1. Ti$_{3}$GeO$_{4}$ (Imm2): GGA-PBEsol V/N 10.6 Å³/atom